DFT results

Calculations on neutral antisite Ge on the Te sublattice (Ge_Te) in ordered Sn0.5Ge0.5Se0.5Te0.5 in R3m, no. 160 (supercell of 28 atoms) with PBEsol yield an average outward breathing displacement of the defect's nearest neighbours of -0.288 Å and a maximum atomic displacement in the host lattice of 0.288 Å.

Calculations on Ge substituting for As (site 2 of 4) in GaAl4PAs4 in R3m (1 in 16) with MACE-MPA-0 (machine-learned potential) yield a substitutional energy of 1.17 eV.

Calculations on a Zn2MgTe3(100) slab in Imm2, no. 44 (slab thickness = 10.9 Å) with WC (remark: doubtful: it includes the strain energy of another functional's geometry) yield a γ_surf of 0.39 J/m^2.

Calculations on a B3NP2(100) slab in Imm2, no. 44 (slab thickness = 9.0 Å) with SCAN yield an ionization potential (IP) of 5.88 eV.

Calculations on BaSrTiSnO6 in I-4 with PBEsol yield a volume of 12.9 Å^3/atom.

Calculations on ordered Mg0.5Zn0.5SiN2 in Pc, no. 7 with PBEsol yield a theoretical band gap of 3.49 eV.

With HSE06@PBE, we obtain for a sheet of Mo3SSe3Te2 in Cm, no. 8 (thickness 1 layer) (remark: doubtful) an electron affinity (EA) of 3.40 eV.

Calculations on a hcp platinum(11-20) slab in P6_3/mmc, no. 194 (slab thickness = 9.7 Å) with PBE yield a vacuum work function of 5.24 eV. Experimentally, Pt (Fm-3m) has a work function of 5.3 eV (electrode metal).

Calculations on O on the N site (O_N) (site 2 of 2) in TiHf2N3 in C2/m, no. 12 (1 out of 15) with PBEsol yield a unit-cell parameter a of 5.413 Å, a unit-cell edge length b of 9.340 Å, a c-axis lattice parameter of 3.130 Å, a mean dopant–neighbour distance over the 6 closest atoms of 2.279 Å and a lattice volume change on a per-atom basis of 0.013 %.

Calculations on a sheet of FeNbSe4 in Cm (2 layers) with PBE+D3(BJ) (remark: doubtful) yield a nearest-neighbor distance averaged over all atoms of 2.441 Å, an out-of-plane distance between the outermost atoms of 9.686 Å and an avg. interlayer spacing of 6.280 Å.

With PBEsol, we obtain for a BiZnHgBr(11-20) slab in P3m1, no. 156 (slab thickness = 4.7 Å) a theoretical minimum direct energy gap of 1.575 eV.

With vdW-DF-C09, we obtain for ordered Bi2Se2.5S0.5 in Pm, no. 6 a Bi2Se3–Bi2S3 mixing energy (R-3m endmembers as reference) of 7.223 meV/atom.